Simulation summary

Calculations on an O atom (of a hydroxyl; neighbours In at 2.19 Å (which has 6 O), In at 2.20 Å (6 O); H at 0.965 Å; 0.97 Å from the defect) at interstitial H (charge +1; as a hydroxyl; nearest metals In at 2.7 Å, In at 2.7 Å, Ga at 2.9 Å, In at 3.6 Å and Ga at 4.0 Å) in amorphous InGaZnO4 of low density (5.53 g/cm³) (1 eV broadening, energy scale calibrated to ZnO's measured peak) with r²SCAN with a full core hole (remark: not checked against measurements; a learned potential made the glass) yield a cross section at the 1st of 3 maxima in the O K-edge NEXAFS spectrum of 1.43 Mb, an O K-edge XANES peak height (absolute cross section, 2nd of 3 peaks) of 0.65 Mb and a σ_abs at the 3rd of 3 O K-edge peaks of 0.70 Mb.

Calculations on the loss of H⁺ from the neutral complex [Ag(HSO4)(H2O)3] to give [Ag(SO4)(H2O)3]⁻ in water (ligand, in any protonation state: sulfate) with ωB97M-V/SMD//B3LYP-D4 with no outer waters and a literature proton hydration energy (remark: this method missed its lab check; the method's mean absolute error on like measurements is 4.1 log units; a structure keeps a stray imaginary mode) yield a pK_a at 25 °C of 0.5 and a standard Gibbs energy of reaction (Δ_rG°) at 25 °C of 2.8 kJ/mol.

Calculations on Cr on Si's site in alpha-quartz SiO2 (P3221) (charge 0, spin 1, about C2 symmetry, nucleus: O with 1 Si at 1.62 Å and 1 Cr at 1.74 Å, 1.74 Å from the atom with the most spin, mean of 2 alike, the lower in isotropic coupling's size of 2 such) with PBEsol on HSE06 geometries yield a ¹⁷O A_iso of 1.83 MHz, a uniaxial hyperfine constant b of the oxygen-17 nucleus (A∥ = a + 2b) of 3.33 MHz, an e²qQ/h for ¹⁷O of -4.13 MHz and a Voronoi spin population of the atom of 0.063 electrons.

With r²SCAN-D4/SMD//B3LYP-D4, we obtain for the reaction Si(SiH3)F2-SiH3 + F⁻ (Si-Si cleavage, aqueous, Si cluster model) (3 additional explicit H₂O, etchant at 1 mol L⁻¹, associative reaction path) (remark: this method missed its lab check; the change with temperature is unreliable) a log10 k (Eyring, per bond, k in s⁻¹, 80 °C, 1 M etchant) of 4.4.

With rev-vdW-DF2, we obtain for the CHCHCHCHCHO + O → CHCHCHCCHO + OH reaction with all species adsorbed on Ir(111) (remark: not checked against measurements) a ΔE_r (each adsorbed species calculated separately) of 0.05 eV.

Calculations on Mo on Dy's site in Dy2O3 (Ia-3) (on the 8a site with 6 O neighbours at a mean 2.28 Å) with hybrid DFT (HSE06) yield a no-phonon line energy for electron trapping by the defect in charge state +2 of 2.85 eV, a reorganization energy for electron capture by the q = +2 defect of 1.03 eV, an average phonon energy for electron capture in charge state +2 of 78 meV, a S (Huang–Rhys, lower bound) for e⁻ capture at q = +2 of 13.2, a classical electron capture barrier for charge state +2 of 0.81 eV and a free-to-bound emission peak (radiative electron capture, initial q = +2) of 1.82 eV.

With HSE06 on r²SCAN geometries, we obtain for a Zn atom (bonded to 4 O at 1.92 to 2.06 Å) in non-crystalline In–Ga–Zn oxide with [In]:[Ga]:[Zn] = 2:1:2 (undefected host, quenched structure no. 4) (remark: such values missed their lab check; a learned potential made the glass; the sign means little, as η is near 1) a ⁶⁷Zn quadrupole coupling C_Q (eQV_zz/h) of 12.4 MHz.

Calculations on gaseous AlMe2(NMe2) (name: (dimethylamido)dimethylaluminium) with ωB97M-V without VV10//ωB97X-D3(BJ) (remark: not checked against measurements) yield a mean static electronic polarizability volume α′ of 13.0 Å³.

With CCSD(T)//ωB97X-D3(BJ), we obtain for the gas-phase dissociative electron attachment e⁻ + ZrCl2(OH) → ZrCl(OH)⁻ + Cl (remark: not checked against measurements) a thermochemical threshold E_th(0 K) of 4.22 eV.

With transition-state theory on rev-vdW-DF2//r²SCAN+rVV10, we obtain for the reaction MoO2Cl2 → MoO2Cl* + Cl* at a full inhibitor layer of thiophene (bound by thiophene → C4H4S*; 2.6 per nm²), less one molecule per cell, on pristine Mo(110) (1.54 nm² supercell, gas pressure 10 Pa) (remark: not checked against measurements; the product can fall back, so it assumes a further step that takes 1 s; with estimated vibrations) a log10 of the net rate per site in s⁻¹ at 250 °C, ignoring competing reactions of -4.5, a log10 of the net rate per site in s⁻¹ at 400 °C, ignoring competing reactions of -3.5 and a log10 of the net rate per site in s⁻¹ at 550 °C, ignoring competing reactions of -2.9.

With PBEsol ΔSCF on HSE06 geometries, we obtain for a Zn atom (bonded to 4 O at 1.94 to 2.00 Å; 4.1 Å from the defect's centre; 3.1 Å into the amorphous InGaZnO4 from the interface) at a Ga vacancy with added H (charge -2; 2.9 Å into the amorphous InGaZnO4 from the interface) in a stack of amorphous SiO2 on an amorphous InGaZnO4 substrate (remark: atoms' shifts narrowly missed their lab check; one small model of the interface; includes a wider rearrangement of the stack) an E_B(Zn 2p, with defect) − E_B(Zn 2p, same atom without defect) of -0.72 eV, a Zn 2p ΔBE, initial-state part (with defect minus without, same atom) of -0.70 eV and a screening part of the defect-induced Zn 2p core-level shift (same atom, with vs. without the defect) of -0.02 eV.

With HSE06 ΔSCF, we obtain for a Hf atom (bonded to 7 O at 2.06 to 2.30 Å; 5.7 Å into the amorphous HfO2 from the interface) in a stack of amorphous HfO2 on amorphous InGa3Zn2O8 (remark: atoms' shifts narrowly missed their lab check; one small model of the interface; the frozen core made Hf's shifts 21% too large in test molecules) a hafnium 4f binding energy minus its average over the interior of the amorphous HfO2 layer of 0.15 eV.

With harmonic transition-state theory on optB88-vdW//rev-vdW-DF2, we obtain for the reaction CHNH* → CNH* + H* on Al-terminated RuAl(100) (remark: the same calculation in rev-vdW-DF2 missed its lab check on barriers) a log10(k_1/s⁻¹), forward step, T = 200 °C of 2.4, a log10(k_1/s⁻¹), forward step, T = 300 °C of 4.2, a log10(k_1/s⁻¹), forward step, T = 400 °C of 5.5 and a log10 k_b (s⁻¹ per site, unit coverages) at 300 °C of 9.3.

With HSE06 + Boltzmann transport with a constant mean free path, we obtain for LaMg2Cu9 (P63/mmc) (r2SCAN structure) (remark: the same calculation in r2SCAN missed its lab check) a weak-field ordinary Hall coefficient at 295 K with the magnetic field along the a axis of 5.39 ×10⁻¹⁰ m³/C, a low-field ordinary Hall coefficient R_H at 295 K for B ∥ c of -6.45 ×10⁻¹⁰ m³/C and a directional mean of the ordinary Hall coefficient for ω_cτ ≪ 1 at 295 K (R_H < 0 for electrons) of 1.44 ×10⁻¹⁰ m³/C.

Calculations on the reaction Ga(hfac)* + Cl* + Hhfac(g) → Ga(hfac)2* + HCl(g) at a top Ga atom (originally bonded to 3 N and 2 Cl) on GaN(0001), with three Cl for every four top Ga atoms (1.05 nm² cell) with RPBE//r²SCAN+rVV10 (remark: not checked against measurements; a state may be metastable; crowded by its periodic images; the polar slab has an unscreened field) yield a ΔE_rxn for the ligand-uptake step of 1.89 eV.

Calculations on the aqueous wet-etch step in which water, with help from H3PO4, breaks the Si-O bond of the low-k OSG model Si(CH3)2(OH)-OSi(OH)3 (3 additional explicit H₂O, etchant at 1 mol L⁻¹, associative reaction path) with PBE0-D3(BJ)/SMD//B3LYP-D4 (remark: this method missed its lab check; the change with temperature is unreliable) yield a log10 k (Eyring, per bond, k in s⁻¹, 80 °C, 1 M etchant) of -4.2 and a log10 k (Eyring, per bond, k in s⁻¹, 160 °C, 1 M etchant) of -3.0.

With rev-vdW-DF2, we obtain for the band of the symmetric Mo-F stretch of F bonded to Mo (mixed with the bend of OH bonded to two Al; one mode per cell) at the reacting site after the step O-H* + O-MoF5* → (O)2MoF4* + HF (earlier: MoF6 binds at O-H and loses F as HF) on hydroxylated α-Al2O3(0001), with 15.3 bridging OH per nm² (1.4 nm² cell) (remark: the product may have lower forms) a mean bond length ⟨r⟩ of the stretching bonds of 1.895 Å.

Calculations on the (3 -1 1) facet of titanium nitride (Fm-3m, No. 225) (unreconstructed stepped surface with (100) terraces, edge termination ranked second in stability by PBEsol at midpoint chemical potentials, minimum coordination number 3 (on Ti), N-deficient by 0.5 atoms per period vs. bulk and terraces) with RPBE on rescaled PBEsol geometries (remark: not checked against measurements) yield a work function φ of 3.22 eV.

Calculations on a Ga atom (neighbours O at 1.81, 1.81, 1.86 and 1.88 Å; nearest metal Zn at 3.15 Å; 4.67 Å from the defect) at an O vacancy (charge +1; the missing O was bonded to 2 Ga and 1 Zn; nearest metals Ga at 1.8 Å, Ga at 1.8 Å, Zn at 2.7 Å, Ga at 3.5 Å and Zn at 3.5 Å) in non-crystalline In–Ga–Zn oxide with [In]:[Ga]:[Zn] = 2:3:1 with LAK on r²SCAN geometries (remark: not checked against measurements; a learned potential made the glass; the isotropic part lacks core polarization; this form is never the stable one in HSE06) yield a ⁶⁹Ga isotropic hyperfine coupling constant of 30.1 MHz, a ⁶⁹Ga hyperfine tensor eigenvalue closest to zero of 27.2 MHz, a ⁶⁹Ga hyperfine principal value (intermediate in magnitude) of 27.7 MHz and a principal value of A(⁶⁹Ga) with the largest magnitude of 35.4 MHz.

Calculations on Br-atom loss on electron ionization of gaseous LuBr3 (products: LuBr2⁺ + Br + 2 e⁻) with r²SCAN-D4//ωB97X-D3(BJ) (remark: not checked against measurements) yield a thermochemical threshold E_th(0 K) of 11.50 eV.

Calculations on the reaction in water in which HO2⁻ retains its O–O bond while cleaving the Si–O bond of a SiF3-OSiH3 cluster used to model SiO2 (3 additional explicit H₂O, etchant at 1 mol L⁻¹, associative reaction path) with ωB97M-V/C-PCM//B3LYP-D4 (remark: this method missed its lab check; the change with temperature is unreliable) yield a log10 k (Eyring, per bond, k in s⁻¹, 80 °C, 1 M etchant) of 2.6.

Calculations on an O atom (bonded to 2 In, 1 Ga and 1 Zn; to 1 In, 1 Ga and 1 Zn without the defect; 3.93 Å from the defect) at an O vacancy holding one H (charge -1; as H on metal; the missing O was bonded to 2 In and 2 Ga; nearest metals In at 2.0 Å, In at 2.3 Å, Ga at 2.3 Å, Ga at 2.3 Å and In at 2.9 Å) in amorphous In-Ga-Zn oxide (In:Ga:Zn = 3:2:1) with DFT (r2SCAN) (remark: not checked against measurements; a learned potential made the glass; it may ionize in a larger cell; metals trap two of the electrons, and in HSE06 such forms are almost never as stable as charge +1; without the cell's charged background, about 0.2 eV higher per unit of positive charge; with the core hole its sign may differ) yield an initial-state O 1s core-level binding energy shift relative to the O average in the defect-free film of 0.77 eV and an initial-state ΔBE(O 1s) vs. the same atom without the defect of 0.37 eV.

With hybrid DFT (HSE06), we obtain for polar orthorhombic Hf0.25Zr0.75O2 (space group Pca2₁) (at zero stress, single quasirandom Zr24Hf8O64 supercell without domain walls, tensor axes: 1 long axis, 3 along P (P = 0 in fluorite)) (remark: not checked against measurements) an e33 of -1.38 C m⁻², an e31 of -1.96 C m⁻², an e32 of -1.69 C m⁻², an e15 of -0.32 C m⁻² and an e24 of 0.62 C m⁻².

With LDA on r²SCAN+rVV10 geometries, we obtain for a wurtzite AlN(0001) capacitor with short-circuited Pt(110) electrodes (film thickness 8 cation planes, face-centered cubic platinum strained in-plane to match the film, atomically sharp interfaces, single-domain state) (remark: the same calculation in r2SCAN+rVV10 missed its lab check; an electrode reconstructed; includes any change in the interface's bonding) a ΔΦ_B for electrons (P away from electrode − P toward electrode) of 0.16 eV.